formula  space group  functional  remark  energy relative to the composition-weighted average of ZnSe and ZnO in their F4̄3m forms [meV per atom]
Zn2SeO  P-4m2  LDA  doubtful: it includes the strain energy of another functional's geometry  165.6